First-principles data

crystal  functional  remark  result
MoSi2-type OsAl2(001)/cubic potassium chloride (100) interface  r²SCAN+rVV10  -  work of separation per unit area 0.360 J m⁻²; shortest nearest-neighbour distance across the interface 3.01 Å; interfacial dipole shift 1.84 eV
hexagonal boron nitride (0001)/rhombohedral rhodium trifluoride (0001) interface  r²SCAN+rVV10  -  work of separation per unit area 0.427 J m⁻²; shortest nearest-neighbour distance across the interface 2.19 Å; interfacial dipole shift -3.32 eV
monoclinic yttrium niobate (22-1)/tetragonal Cs2HgO2(101) interface  r²SCAN+rVV10  -  work of separation per unit area 0.699 J m⁻²; shortest nearest-neighbour distance across the interface 2.24 Å; interfacial dipole shift 2.62 eV
hexagonal Sc5Ge3(0001)/rhombohedral bismuth selenide (0001) interface  r²SCAN+rVV10  -  shortest nearest-neighbour distance across the interface 2.59 Å; interfacial dipole shift -2.69 eV
R-3c Ti2O3(11-20) on Fm-3m TiC(100)  r²SCAN+rVV10  -  work of separation per unit area 2.50 J m⁻²; shortest nearest-neighbour distance across the interface 2.02 Å; work function of Ti2O3 minus that of TiC -0.918 eV
Pnma Ni2Si(001) on Fm-3m MgO(100)  r²SCAN+rVV10  this method failed a lab check: work of separation  work of separation per unit area 1.13 J m⁻²
orthorhombic SrGd2O4(001)/orthorhombic strontium pyroniobate (010)  r²SCAN+rVV10 with HSE06 band edges  4f levels left out  valence band offset Ev(SrGd2O4) − Ev(Sr2Nb2O7) 1.56 eV; conduction band offset Ec(SrGd2O4) − Ec(Sr2Nb2O7) 2.59 eV
yttrium antimonide/aluminum antimonide (110) interface  r²SCAN  -  energy per unit interface area 0.412 J m⁻²
R-3m SrCN2(01-12) on Pnma Ca3AsN(100)  r²SCAN+rVV10 with HSE06 band edges  -  valence band offset Ev(SrCN2) − Ev(Ca3AsN) -2.42 eV; conduction band offset Ec(SrCN2) − Ec(Ca3AsN) 0.359 eV
hexagonal InGaO3(10-12)/cubic calcium oxide (100) interface  r²SCAN+rVV10  -  work of separation per unit area 1.35 J m⁻²; shortest nearest-neighbour distance across the interface 2.14 Å; interfacial dipole shift 2.85 eV
antifluorite magnesium silicide (111)/cubic strontium chloride (111) interface  r²SCAN+rVV10  -  work of separation per unit area 0.282 J m⁻²; shortest nearest-neighbour distance across the interface 2.73 Å; interfacial dipole shift 0.531 eV
MoTeS on PbI2  r²SCAN+rVV10 with HSE06 band edges  -  conduction band offset Ec(MoTeS) − Ec(PbI2) -0.476 eV
cubic iron(111)/cubic potassium hexachloropalladate(IV) (111) interface  r²SCAN+rVV10  -  shortest nearest-neighbour distance across the interface 2.28 Å; interfacial dipole shift -2.17 eV
Cr3Si on Ge(110)  r²SCAN with HSE06 band edges  -  n-type barrier height 0.459 eV; p-type barrier height 0.194 eV
monoclinic hexaindium heptasulfide (100)/rhombohedral barium titanate (11-20) interface  r²SCAN+rVV10  -  work of separation per unit area 1.10 J m⁻²; shortest nearest-neighbour distance across the interface 2.10 Å; interfacial dipole shift 1.31 eV
fcc palladium(110)/chalcopyrite silver indium telluride (110) interface  r²SCAN+rVV10  this method failed a lab check: work of separation  work of separation per unit area 2.46 J m⁻²